First-principles data

We ran DFT (r2SCAN) on interstitial As at the Σ19 (331)[1-10] symmetric tilt grain boundary in diamond-cubic Si (most stable site, charge 0, one solute atom per 0.97 nm²) and found that its shortest As-Si distance from the solute is 2.28 Å, its Bader charge of the arsenic solute is -0.92 e, its m_Hirshfeld of the As solute is 0.49 Bohr magnetons and its V_Voronoi of the As solute is 23.2 Å3.